First-principles data

We ran HSE06 on the rubidium yttrium manganese telluride RbYMnTe3 (Cmcm) and found that its theoretical band gap is 2.20 eV.

We ran r2SCAN on CGa2NTi4 (P-3m1) and found that its theoretical band gap is 0.00 eV.

We ran r2SCAN on PtCuAu2 (P4mm) and found that its theoretical band gap is 0.00 eV.

When PtSe2TeY4 (P2/m) is calculated with HSE06, the theoretical band gap is 0.00 eV.

We ran HSE06 on CrF6H2K (C2/c) and found that its theoretical band gap is 5.38 eV.

We ran HSE06 on CaCe2Se2F4 (I4/mmm) and found that its theoretical band gap is 2.02 eV.

When the strontium silver ruthenium oxide Sr2AgRuO6 (R3) is calculated with HSE06, the theoretical band gap is 0.82 eV.

When CeCrHN2 (P4/mmm) is calculated with HSE06, the theoretical band gap is 1.41 eV.

We ran r2SCAN+rVV10 on KTlSiSeS2 (C2/m) and found that its theoretical band gap is 2.27 eV.

We ran HSE06 on Cu2SSe (I-42d) and found that its theoretical band gap is 0.00 eV.

We ran HSE06 on CsH4N2O2P (P43212) and found that its theoretical band gap is 6.36 eV.

We ran HSE06 on the radium hafnium selenide Ra2HfSe4 (I4/mmm) and found that its theoretical band gap is 1.29 eV.

We ran HSE06 on the sodium calcium rhodium oxide NaCa2RhO4 (Cmmm) and found that its theoretical band gap is 2.73 eV.

We ran HSE06 on the potassium magnesium manganese chloride KMgMnCl5 (C2/c) and found that its theoretical band gap is 5.73 eV.

When the lead chromium sulfide PbCr3S5 (C2/m) is calculated with HSE06, the theoretical band gap is 0.00 eV.

We ran HSE06 on BrCsN (P-3m1) and found that its theoretical band gap is 5.35 eV.

We ran HSE06 on CrCu3O16P4 (Pm) and found that its theoretical band gap is 1.26 eV.

We ran HSE06 on the iron tantalum telluride FeTaTe2 (P21/c) and found that its theoretical band gap is 0.00 eV.

We ran HSE06 on AgBr2Cl5 (P1) and found that its theoretical band gap is 2.54 eV.

We ran HSE06 on F2NiS6 (C2/m) and found that its theoretical band gap is 2.34 eV.

We ran HSE06 on the barium tin arsenide Ba5Sn2As (I4/mcm) and found that its theoretical band gap is 0.00 eV.

We ran r2SCAN on the gadolinium tantalum oxide GdTa3O9 (Pnma) and found that its theoretical band gap is 3.28 eV.

When GdO2STb (P3m1) is calculated with r2SCAN (remark: 4f levels left out), the theoretical band gap is 3.32 eV.

We ran HSE06 on the rubidium scandium zirconium telluride Rb2Sc2ZrTe6 (C2/m) and found that its theoretical band gap is 1.02 eV.

We ran HSE06 on the manganese chromium oxide Mn3Cr3O8 (C2/m) and found that its theoretical band gap is 2.57 eV.

We ran HSE06 on the barium yttrium fluoride BaY2F8 (I-42m) and found that its theoretical band gap is 9.16 eV.

When Sr2ZnReO6 (I4/m) is calculated with HSE06, the theoretical band gap is 0.80 eV.

When the magnesium cobalt chromium sulfide MgCoCrS4 (Imma) is calculated with HSE06, the theoretical band gap is 1.94 eV.

When In2Ru2O7 (Fd-3m) is calculated with HSE06, the theoretical band gap is 1.59 eV.

When the lithium americium bromide Li3AmBr6 (C2) is calculated with HSE06, the theoretical band gap is 2.43 eV.

When the gadolinium chromium fluoride GdCrF6 (R-3) is calculated with HSE06, the theoretical band gap is 5.86 eV.

When C3H6F3O3SSe2 (P-1) is calculated with HSE06, the theoretical band gap is 1.93 eV.